{"formula": "monoclinic Pd4AuIn", "sg": "C2/m, monoclinic", "xc": "r2SCAN+rVV10", "remark": "62% if the elements aren't told apart", "share of the equilibrium shape on its main form of face [%]": 35}
{"formula": "Sc4GeSe3", "sg": "I4/mmm", "xc": "DFT-r2SCAN", "remark": "98% if the elements aren't told apart", "share of the equilibrium shape on its main form of face [%]": 66}
{"formula": "tetragonal Ta5Mo4Mn", "sg": "P4/mmm, tetragonal", "xc": "DFT-r2SCAN", "remark": "65% if the elements aren't told apart", "share of the equilibrium shape on its main form of face [%]": 42.4}
{"formula": "Li4MgAl", "sg": "Immm", "xc": "r2SCAN+rVV10", "remark": "37% if the elements aren't told apart", "share of the equilibrium shape on its main form of face [%]": 21}
{"formula": "Zr2CdTl", "sg": "Cmmm", "xc": "DFT-r2SCAN", "remark": "64% if the elements aren't told apart", "share of the equilibrium shape on its main form of face [%]": 32}
{"formula": "orthorhombic Sc5Sb4Se", "sg": "Immm, orthorhombic", "xc": "r2SCAN+rVV10", "remark": "100% if the elements aren't told apart", "share of the equilibrium shape on its main form of face [%]": 67}
{"formula": "tetragonal PbY5Te4", "sg": "I4/m, tetragonal", "xc": "r2SCAN+rVV10", "remark": "95% if the elements aren't told apart", "share of the equilibrium shape on its main form of face [%]": 61}
{"formula": "orthorhombic La3Bi2Te", "sg": "Immm, orthorhombic", "xc": "r2SCAN+rVV10", "remark": "98% if the elements aren't told apart", "share of the equilibrium shape on its main form of face [%]": 65}
{"formula": "monoclinic Mn4FeGa", "sg": "C2/m, monoclinic", "xc": "DFT-PBEsol", "remark": "51% if the elements aren't told apart", "share of the equilibrium shape on its main form of face [%]": 30}
{"formula": "Cu7Si2", "sg": "P-3m1", "xc": "DFT-r2SCAN", "remark": "52% if the elements aren't told apart", "share of the equilibrium shape on its main form of face [%]": 23}
{"formula": "La2BiTe", "sg": "I41/amd", "xc": "DFT-r2SCAN", "remark": "100% if the elements aren't told apart", "share of the equilibrium shape on its main form of face [%]": 66}
{"formula": "orthorhombic Fe2Co3Al", "sg": "Cmmm, orthorhombic", "xc": "DFT-r2SCAN", "remark": "68% if the elements aren't told apart", "share of the equilibrium shape on its main form of face [%]": 36}